Zn2Ge2P2SbAs (P1, No. 1), (001)-plane biaxial strain: +2.4% | r²SCAN+D3(BJ)-ATM | V/N 22.7 Å³/atom
Pt2AlGaGe2 (P-4m2, No. 115) | HSE | V/N 17.5 Å³/atom